Crystal  Case  Functional  Remark  Result
pristine Cu(111)  bis(ethylcyclopentadienyl)ruthenium adsorbed on a full inhibitor layer of butanoic acid (bound by nPrCOOH → C4H7O2* + ½ H2; 6.1 per nm²), less one molecule per cell,, surface cell area 1.48 nm²  r2SCAN+rVV10  the inhibitors move aside, over an unknown barrier  minimum interatomic distance between C of the adsorbed molecule and H of the inhibitor layer 2.65 Å; Ru height of the precursor above the pristine layer's top heavy atom 2.9 Å; Bader net charge of the adsorbate 0.01 e
clean TiN (100) facet  Mo(CO)6 adsorbed on a full inhibitor layer of hexanethiol (bound by HexSH → C6H13S* + ½ H2; 5.6 per nm²), less one molecule per cell,, surface cell area 1.78 nm²  r2SCAN+rVV10  -  minimum interatomic distance between C of the adsorbed molecule and H of the inhibitor layer 2.68 Å; Mo height of the precursor above the pristine layer's top heavy atom 2.2 Å; Bader net charge of the adsorbate -0.02 e
wurtzite-structure (B4) CoO(0001) with 5.7 bridging OH per nm², standing in for the native oxide of cobalt  tricarbonyl(trimethylenemethane)ruthenium adsorbed on a full inhibitor layer of (dimethylamino)trimethylsilane (bound by SiMe3(NMe2) + H* → SiC3H9* + C2H7N; 2.8 per nm²), surface cell area 1.40 nm²  r2SCAN+rVV10  -  minimum interatomic distance between C of the adsorbed molecule and H of the inhibitor layer 2.73 Å; Ru height of the precursor above the pristine layer's top heavy atom 3.9 Å; Bader net charge of the adsorbate -0.01 e
pristine Ru(0001)  tricarbonyl(trimethylenemethane)ruthenium adsorbed on a full inhibitor layer of (dimethylamino)dimethyl(octyl)silane (bound by SiMe2(nOct)(NMe2) → SiC12H28N* + ½ H2; 1.9 per nm²), less one molecule per cell,, surface cell area 1.57 nm²  r2SCAN+rVV10  it binds more strongly between the inhibitors; the reference layer relaxed to a lower form  minimum interatomic distance between C of the adsorbed molecule and H of the inhibitor layer 2.70 Å; Ru height of the precursor above the pristine layer's top heavy atom 1.6 Å; Bader net charge of the adsorbate -0.02 e
pristine W(110)  methoxo(methyl)bis(methylcyclopentadienyl)hafnium adsorbed on a full inhibitor layer of butanethiol (bound by BuSH → C4H9S* + ½ H2; 6.1 per nm²), surface cell area 1.48 nm²  r2SCAN+rVV10  -  minimum interatomic distance between C of the adsorbed molecule and H of the inhibitor layer 2.75 Å; Hf height of the precursor above the pristine layer's top heavy atom 4.2 Å; Bader net charge of the adsorbate 0.00 e
amorphous HfO2 with 6.7 OH per nm²  tetrakis(dimethylamido)hafnium adsorbed on a full inhibitor layer of benzoic acid (bound by PhCOOH + OH* → C7H5O2* + H2O; 5.0 per nm²), less one molecule per cell,, 1.19 nm² cell  r2SCAN+rVV10  one patch of a glass that a learned potential made  minimum interatomic distance between C of the adsorbed molecule and H of the inhibitor layer 2.60 Å; Hf height of the precursor above the pristine layer's top heavy atom 1.1 Å; Bader net charge of the adsorbate 0.00 e
a-SiO$_2$ slab with 4.1 surface OH per nm²  tricarbonyl(trimethylenemethane)ruthenium adsorbed on a full inhibitor layer of octylphosphonic acid (bound by OctPO3H2 + OH* → PC8H18O3* + H2O; 4.1 per nm²), less one molecule per cell,, surface cell area 1.45 nm²  r2SCAN+rVV10  one patch of a glass that a learned potential made; the reference layer relaxed to a lower form; the slab has a lower form  minimum interatomic distance between C of the adsorbed molecule and H of the inhibitor layer 2.64 Å; Ru height of the precursor above the pristine layer's top heavy atom 1.2 Å; Bader net charge of the adsorbate 0.00 e
pristine Ir(111)  tricarbonyl(trimethylenemethane)ruthenium adsorbed on a full inhibitor layer of (dimethylamino)trimethylsilane (bound by SiMe3(NMe2) → SiC5H14N* + ½ H2; 1.9 per nm²), surface cell area 1.59 nm²  r2SCAN+rVV10  it binds more strongly between the inhibitors  minimum interatomic distance between C of the adsorbed molecule and H of the inhibitor layer 2.53 Å; Ru height of the precursor above the pristine layer's top heavy atom 1.1 Å; Bader net charge of the adsorbate -0.02 e
bare (010) surface plane of NiSi (Pnma indexing, shortest cell edge along b)  bis(ethylcyclopentadienyl)ruthenium adsorbed on a full inhibitor layer of butanethiol (bound by BuSH → C4H9S* + H*; 4.4 per nm²), less one molecule per cell,, surface cell area 1.13 nm²  r2SCAN+rVV10  a better pose may have been missed; the reference layer relaxed to a lower form; the slab has a lower form  minimum interatomic distance between C of the adsorbed molecule and H of the inhibitor layer 2.72 Å; Ru height of the precursor above the pristine layer's top heavy atom 3.0 Å; Bader net charge of the adsorbate 0.01 e